Computed values

Calculations on the band of the bend of OH bonded to Si (mixed with the Si-O stretch of OH bonded to Si; 2 modes per cell) at the reacting site before the step O-SiMe3* + ZnEt2 → O-ZnEt* + SiMe3Et (earlier: SiMe3(NMe2) binds at O-H and loses NMe2 as HNMe2) on α-cristobalite SiO2(101) with 4.9 single silanols per nm² (1.6 nm² cell) with r²SCAN+rVV10 (remark: not checked against measurements) yield an infrared intensity I_⊥ (per cell, field perpendicular to the surface plane) of 240 km/mol.